Calculated properties

HSE06 on r2SCAN geometries run on amorphous In-Ga-Zn oxide (In:Ga:Zn = 1:4:1), Ga atom (bonded to 5 O; 3.58 Å from the defect) at an O vacancy (charge +2; the missing O was bonded to 2 In and 1 Ga; nearest metals In at 2.3 Å, Ga at 2.7 Å, In at 2.8 Å, Ga at 3.1 Å and Ga at 3.3 Å) (remark: such values missed their lab check; a learned potential made the glass; the sign means little, as η is near 1) finished: C_Q(⁷¹Ga) = 15.1 MHz
LAK on r2SCAN geometries run on amorphous In-Ga-Zn oxide (In:Ga:Zn = 2:1:3), Ga atom (bonded to 4 O; 3.85 Å from the defect) at an O vacancy (charge 0; the missing O was bonded to 2 In and 1 Zn; nearest metals In at 1.7 Å, In at 2.2 Å, Zn at 2.4 Å, In at 3.0 Å and In at 3.1 Å) (remark: such values missed their lab check; a learned potential made the glass) finished: C_Q(⁷¹Ga) = 11.8 MHz
HSE06 on r2SCAN geometries run on amorphous mixed oxide of indium, gallium and zinc in the atomic proportions 1:3:6, Ga atom (bonded to 4 O; 2.93 Å from the defect) at an O vacancy holding one H (charge +1; as H on metal; the missing O was bonded to 1 Ga and 3 Zn; nearest metals Zn at 1.8 Å, Zn at 1.8 Å, Zn at 2.7 Å, Zn at 2.9 Å and Ga at 2.9 Å) (remark: such values missed their lab check; a learned potential made the glass; includes a lasting rearrangement of the glass) finished: C_Q(⁷¹Ga) = -16.8 MHz
HSE06 on r2SCAN geometries run on amorphous Ga-Zn mixed oxide with a molar Ga-to-Zn ratio of 5:1, Ga atom (bonded to 4 O; 3.57 Å from the defect) at an O vacancy (charge +2; the missing O was bonded to 3 Ga; nearest metals Ga at 1.8 Å, Ga at 1.9 Å, Ga at 2.6 Å, Ga at 3.2 Å and Ga at 3.3 Å) (remark: such values missed their lab check; a learned potential made the glass; includes a lasting rearrangement of the glass) finished: C_Q(⁷¹Ga) = 19.1 MHz